We ran LDA on neutral Zn$_\text{Cu}$ (site 3 of 3) in CuO$_2$Zn (P3m1) (48-atom cell) and found that its electronic DOS in a window of about ±0.4 eV centered on the Fermi energy is 0.658 states/eV per atom.
We ran LDA on Br$_\text{Se}$ in CuS$_3$Sc$_2$Se (P$\bar{6}$m2) (1 in 4) and found that its electronic DOS in a window of about ±0.4 eV centered on the Fermi energy is 0.408 states/eV per atom, its total spin moment m$_s$ of the cell is 0.000 μB and its largest local spin magnetic moment μ$_{spin}$ is 0.000 μB.
When GeSi$_3$W$_2$ (Cm) is calculated with LDA, the electronic DOS in a window of about ±0.4 eV centered on the Fermi energy is 0.166 states/eV per atom.
We ran r2SCAN+D3(BJ) on Sb$_\text{Te}$ (site 3 of 5) in Mo$_2$Se$_3$Te$_5$W$_2$ (Pm) (20% Sb) and found that its electronic DOS in a window of about ±0.4 eV centered on the Fermi energy is 0.350 states/eV per atom.
We ran r2SCAN+D3(BJ)-ATM on Se$_\text{F}$ in FTa$_2$ (Fmmm) (1 in 12) and found that its electronic DOS in a window of about ±0.4 eV centered on the Fermi energy is 0.631 states/eV per atom.
When Li$_\text{Ag}$ in L11 AgPt (R$\bar{3}$m) (6.25% Li) is calculated with PBEsol, the electronic DOS in a window of about ±0.4 eV centered on the Fermi energy is 0.476 states/eV per atom.
We ran LDA on CHfNZr (P3m1) and found that its electronic DOS in a window of about ±0.4 eV centered on the Fermi energy is 0.325 states/eV per atom.
When neutral Nb$_\text{i}$ in C$_4$Nb$_3$Ta (P$\bar{6}$m2) (32-atom cell) is calculated with PBE, the electronic DOS in a window of about ±0.4 eV centered on the Fermi energy is 0.403 states/eV per atom.
We ran r2SCAN+rVV10 on a neutral Ru-on-Ni antisite in RuNiAl2 (Fm-3m) (32-atom cell) and found that its electronic DOS in a window of about ±0.4 eV centered on the Fermi energy is 0.246 states/eV per atom.
When Lu3Sc5Te (P-62m) is calculated with WC, the electronic DOS in a window of about ±0.4 eV centered on the Fermi energy is 1.221 states/eV per atom.
We ran r2SCAN on N substituting for O in AuInO2 (R-3m) (7.14% N) and found that its electronic DOS in a window of about ±0.4 eV centered on the Fermi energy is 0.258 states/eV per atom.
When NiSeTe (P3m1) is calculated with rev-vdW-DF2, the electronic DOS in a window of about ±0.4 eV centered on the Fermi energy is 0.503 states/eV per atom.
We ran LDA on a sheet of molybdenum ditelluride and found that its electronic DOS in a window of about ±0.4 eV centered on the Fermi energy is 0.295 states/eV per atom.
We ran optB88-vdW on GeSi$_7$Ta$_2$W$_2$ (Imm2) and found that its electronic DOS in a window of about ±0.4 eV centered on the Fermi energy is 0.268 states/eV per atom.
When a neutral C vacancy in In4CN3 (Pm-3m) (32-atom cell) is calculated with PBEsol, the electronic DOS in a window of about ±0.4 eV centered on the Fermi energy is 0.149 states/eV per atom.
When Si$_4$TaTi (P2$_1$/m) is calculated with PBE, the electronic DOS in a window of about ±0.4 eV centered on the Fermi energy is 0.425 states/eV per atom.
When Co$_4$NbTa (F$\bar{4}$3m) is calculated with LAK, the electronic DOS in a window of about ±0.4 eV centered on the Fermi energy is 0.884 states/eV per atom, the spin polarisation near the Fermi level is -17.33 % and the largest local spin magnetic moment μ$_{spin}$ is 1.703 μB.
We ran WC on neutral V$_\text{Nb}$ in niobium digermanide (P3$_2$12) (27-atom cell) and found that its electronic DOS in a window of about ±0.4 eV centered on the Fermi energy is 0.364 states/eV per atom.
When Sn substituting for Si in Co2CrSi (Fm-3m) (1 in 8) is calculated with AM05, the electronic DOS in a window of about ±0.4 eV centered on the Fermi energy is 0.787 states/eV per atom and the largest local spin magnetic moment μ$_{spin}$ is 2.151 μB.
We ran SCAN on neutral V$_\text{Si}$ (site 4 of 8) in C$_3$GeSi$_8$ (Cm) (36-atom cell) and found that its electronic DOS in a window of about ±0.4 eV centered on the Fermi energy is 0.138 states/eV per atom.
We ran r2SCAN on neutral V$_\text{Sn}$ in α-tin monoxide (under +0.5% of biaxial strain in the (001) plane, 32-atom cell) and found that its electronic DOS in a window of about ±0.4 eV centered on the Fermi energy is 0.114 states/eV per atom.
We ran PBE on neutral V$_\text{N}$ (next to 2 Mo and 4 Nb) in MoN$_2$Nb (Pmm2) (32-atom cell) and found that its electronic DOS in a window of about ±0.4 eV centered on the Fermi energy is 0.409 states/eV per atom.
When iron carbide (Pnma) is calculated with PBEsol, the electronic DOS in a window of about ±0.4 eV centered on the Fermi energy is 0.973 states/eV per atom, the spin polarisation near the Fermi level is -3.15 % and the largest local spin magnetic moment μ$_{spin}$ is 1.722 μB.
When neutral Ge$_\text{i}$ in GeSi (Iba2) (32-atom cell) is calculated with PBEsol, the electronic DOS in a window of about ±0.4 eV centered on the Fermi energy is 0.256 states/eV per atom.
We ran r2SCAN on molybdenum tetraboride (Immm) and found that its electronic DOS in a window of about ±0.4 eV centered on the Fermi energy is 0.091 states/eV per atom.
We ran PBEsol on HfTaNbC3 (P3m1) and found that its electronic DOS in a window of about ±0.4 eV centered on the Fermi energy is 0.285 states/eV per atom.
We ran r2SCAN on neutral V$_\text{Si}$ (site 3 of 4) in NiPd$_2$PtSi$_4$ (Pm) (32-atom cell) and found that its electronic DOS in a window of about ±0.4 eV centered on the Fermi energy is 0.253 states/eV per atom.
We ran r2SCAN on a sheet of NbSSe and found that its electronic DOS in a window of about ±0.4 eV centered on the Fermi energy is 0.695 states/eV per atom.
We ran LDA on CNNbTa (P3m1) and found that its electronic DOS in a window of about ±0.4 eV centered on the Fermi energy is 0.372 states/eV per atom.
When SnSiGe2 (R3m) is calculated with LDA, the electronic DOS in a window of about ±0.4 eV centered on the Fermi energy is 0.077 states/eV per atom.
When Zr substituting for Hf (next to 2 C and 4 N) in Hf4CN3 (Cmmm) (12.5% Zr) is calculated with rev-vdW-DF2, the electronic DOS in a window of about ±0.4 eV centered on the Fermi energy is 0.256 states/eV per atom.
When Sb$_\text{Ge}$ in CGeSi$_2$ (R3m) (1 in 7) is calculated with r2SCAN, the electronic DOS in a window of about ±0.4 eV centered on the Fermi energy is 0.203 states/eV per atom.